Computed values

According to DFT-r2SCAN, intermetallic La3Ag2Zn3 [Cmcm, No. 63] has a reflectivity at 450 nm of 56 %, a reflectivity at 550 nm of 62 %, a reflectivity at 633 nm of 66 % and a reflectivity at 650 nm of 66 %. According to DFT-r2SCAN, Hf2TiNiIr2Al3 [Amm2, No. 38] has a reflectivity at 450 nm of 50 %, a reflectivity at 550 nm of 52 %, a reflectivity at 633 nm of 56 % and a reflectivity at 650 nm of 57 %. According to DFT-r2SCAN, intermetallic Au6ZnSn2 [Cmmm, No. 65] has a reflectivity at 450 nm of 73 %, a reflectivity at 550 nm of 75 %, a reflectivity at 633 nm of 77 % and a reflectivity at 650 nm of 78 %. At the DFT-r2SCAN level, W8Mo [I4/mmm] shows a reflectivity at 450 nm of 52 %, a reflectivity at 550 nm of 56 %, a reflectivity at 633 nm of 55 % and a reflectivity at 650 nm of 55 %. According to DFT-r2SCAN, intermetallic Cu3Au2Al2 [C2/m, No. 12] has a reflectivity at 450 nm of 59 %, a reflectivity at 550 nm of 63 %, a reflectivity at 633 nm of 65 % and a reflectivity at 650 nm of 67 %. According to DFT-r2SCAN, intermetallic Mg3Ga3Sn [P63/m, No. 176] has a reflectivity at 450 nm of 84 %, a reflectivity at 550 nm of 83 %, a reflectivity at 633 nm of 83 % and a reflectivity at 650 nm of 83 %. At the DFT-r2SCAN level, intermetallic YMgAgZn [F-43m, No. 216] shows a reflectivity at 450 nm of 42 %, a reflectivity at 550 nm of 33 %, a reflectivity at 633 nm of 52 % and a reflectivity at 650 nm of 56 %. According to DFT-r2SCAN, La6Mg23Se [Fm-3m] has a reflectivity at 450 nm of 61 %, a reflectivity at 550 nm of 69 %, a reflectivity at 633 nm of 70 % and a reflectivity at 650 nm of 70 %. At the DFT-r2SCAN level, intermetallic Pd4Au [Immm, No. 71] shows a reflectivity at 450 nm of 63 %, a reflectivity at 550 nm of 67 %, a reflectivity at 633 nm of 70 % and a reflectivity at 650 nm of 71 %. At the DFT-r2SCAN level, BaSr3Ni [Pm-3m] shows a reflectivity at 450 nm of 53 %, a reflectivity at 550 nm of 49 %, a reflectivity at 633 nm of 48 % and a reflectivity at 650 nm of 49 %. According to DFT-r2SCAN, intermetallic Nb12IrSn3 [Pmmm, No. 47] has a reflectivity at 450 nm of 57 %, a reflectivity at 550 nm of 61 %, a reflectivity at 633 nm of 65 % and a reflectivity at 650 nm of 65 %. At the DFT-r2SCAN level, intermetallic Mg2IrAu [Fm-3m, No. 225] shows a reflectivity at 450 nm of 57 %, a reflectivity at 550 nm of 64 %, a reflectivity at 633 nm of 67 % and a reflectivity at 650 nm of 68 %.